DFT results

r2SCAN on HSE06 geometries predicts that the B-Co pair (B_Si–Co_i) in c-elemental silicon (charge 0, spin 1, about C3v symmetry, nucleus: Co with 1 B at 2.17 Å and 9 Si at 2.44 to 2.79 Å, part of the defect and with the most spin) (remark: not checked against measurements) has a quadrupole coupling eQVzz/h of ⁵⁹Co of -10.6 MHz.